We ran r2SCAN + Boltzmann transport on YNi2Si2 in I4/mmm (remark: this method missed its lab check) and found that its electron mean free path at 295 K, as ρλ over the phonon-limited resistivity (along a) is 5.58 nm, its electron mean free path at 295 K, as ρλ over the phonon-limited resistivity (along c) is 7.17 nm, its current-weighted electron mean free path at 295 K (along a) is 6.91 nm and its current-weighted electron mean free path at 295 K (along c) is 8.14 nm.

We ran ωB97X-D3(BJ) on the transition state of the gas-phase reaction HfCp2Cl2 + cyclo[NHSiH2NHSiH2] → Hf(cyclo[NSiH2NHSiH2])Cp2Cl + HCl (singlet path; second reactant: a molecular model of a silazane ring of two Si; surface modeled: silicon nitride) and found that its magnitude of the imaginary frequency is 501 cm-1 and its total Hirshfeld charge on the first reactant's atoms is 0.06 e.

When one oxygen atom incorporated on the molybdenum sublattice of Mo3Si at 0.6 Å below the silicon-terminated (110) face (optimized geometry has O off its nominal site) is calculated with r2SCAN+rVV10 on rescaled rev-vdW-DF2 geometries (remark: the same calculation in rev-vdW-DF2 missed its lab check on pure metals; metastable, as the impurity lies lower away from the site), the substitution energy (O taken from gaseous H2O minus H2, Mo returned to solid Mo) is 2.15 eV and the segregation energy (from the like site 4.1 Å deep, negative if this site is favored) is -0.79 eV.

When the gas-phase dissociative electron attachment e⁻ + SbH2Et → SbHEt + H⁻ is calculated with CCSD(T)//ωB97X-D3(BJ) (remark: not checked against measurements), the thermochemical threshold energy at 0 K is 2.08 eV.

We ran RPBE on FeB-type TiSi in Pnma (remark: not checked against measurements) and found that its electron-phonon coupling constant λ is 0.117, its transport electron-phonon coupling constant λ_tr (along a) is 0.117, its transport electron-phonon coupling constant λ_tr (along b) is 0.121, its transport electron-phonon coupling constant λ_tr (along c) is 0.116 and its logarithmic average phonon energy ω_log is 28.5 meV.

When an N atom (in C5H16NSi2; bonded to H and 2 Si, and to W of the surface) of reacted SiMe3(NHSiMe3) (split into C5H16NSi2 (on W) and CH3 (on W)) on bare W(110) (coverage 0.88 per nm²) is calculated with r2SCAN ΔSCF on r2SCAN+rVV10 geometries (remark: not checked against measurements; other products may be lower), the core-level N 1s binding-energy shift (relative to N bonded to H and 2 Si in gaseous SiMe3(NHSiMe3), after adding the adsorbate-free surface's work function) is 0.06 eV, the initial-state part of the N 1s shift (relative to N bonded to H and 2 Si in gaseous SiMe3(NHSiMe3), after adding the adsorbate-free surface's work function) is 2.61 eV and the final-state (screening) part of the N 1s shift (relative to N bonded to H and 2 Si in gaseous SiMe3(NHSiMe3), after adding the adsorbate-free surface's work function) is -2.55 eV.

We ran LAK on r2SCAN geometries on a Ga atom (neighbours O at 1.87, 1.87, 1.88 and 1.96 Å; nearest metal Ga at 2.92 Å; 3.53 Å from the defect) at an O vacancy holding one H (charge 0; as H on metal; the missing O was bonded to 3 Ga; nearest metals Ga at 1.7 Å, Ga at 1.8 Å, Ga at 2.2 Å, Ga at 3.4 Å and Ga at 3.5 Å) in a-In-Ga-O (cation ratio In:Ga = 1:5) (remark: a learned potential made the glass; it may ionize in a larger cell; this form is never the stable one in HSE06) and found that its net s spin on the atom (in its PAW sphere) is 0.034 electrons, its net p spin on the atom (in its PAW sphere) is 0.032 electrons and its net d spin on the atom (in its PAW sphere) is 0.010 electrons.

When gaseous SiH3OCH(CH2N(CH3)2)(CH3) (10 Pa mixed with 100 Pa of N2) is calculated with unimolecular rate theory on ωB97M(2)//PBE0-D3(BJ) (remark: the same calculation in ωB97M-V missed its lab check on main-group rates; faster routes may be missing), the log10 of an upper bound on the total one-step unimolecular decomposition rate in s⁻¹ (100 °C) is -23.3, the log10 of an upper bound on the total one-step unimolecular decomposition rate in s⁻¹ (200 °C) is -15.3, the log10 of an upper bound on the total one-step unimolecular decomposition rate in s⁻¹ (300 °C) is -9.1, the log10 of an upper bound on the total one-step unimolecular decomposition rate in s⁻¹ (400 °C) is -4.6 and the temperature at which an upper bound on the total one-step unimolecular decomposition rate reaches 0.01 s⁻¹ is 470 °C.